DFT results

Crystal; System; Theory; Remark; ω_harm [cm⁻¹]
HfO2 (amorphous, surface OH: 6.7 nm⁻²); "band of the symmetric Hf-O stretch of OH bonded to two Hf (mixed with the Hf-O stretch of OH bonded to Hf; one mode per cell) at the reacting site before the step O-H* + MoO2Cl2 → O-MoO2Cl* + HCl, cell area 1.2 nm²"; rev-vdW-DF2; "such values missed their lab check in r2SCAN+rVV10; one small patch, and a learned potential made the glass; less sure, as it couples to atoms that were held"; 504
hydroxylated α-Al2O3(0001) (15.3 bridging OH/nm²); "band of the Si-O stretch of O bonded to two Al and Si (mixed with the bend of OH bonded to two Al; skeletal bend at Si bonded to three C and O; one mode per cell) at the reacting site before the step O-SiMe3* + AlMe3 → O-AlMe2* + SiMe4 (earlier: SiMe3(NMe2) binds at O-H and loses NMe2 as HNMe2), cell area 1.4 nm²"; rev-vdW-DF2; such values missed their lab check in r2SCAN+rVV10; 906
bare (111)-oriented Ir; "band of the skeletal bend at C bonded to three C and Pt (mixed with the rock of CH2 bonded to C and Ir; the 3rd highest in wavenumber of 3 such; one mode per cell) at the reacting site after the step Pt(MeCp)Me3 → C9H15Pt* + H* (Pt(MeCp)Me3 dissociates at a C-H bond of the ring's methyl), cell area 1.0 nm²"; DFT (PBEsol); "such values missed their lab check in r2SCAN+rVV10; the product may have lower forms"; 327
bare (111)-oriented Rh; band of the antisymmetric C-H stretch of CH2 bonded to C and Rh (one mode per cell) at the reacting site after the step ZnEt2 → ZnEt* + Et*, cell area 1.0 nm²; DFT (PBEsol); "such values missed their lab check in r2SCAN+rVV10; the product may have lower forms"; 2998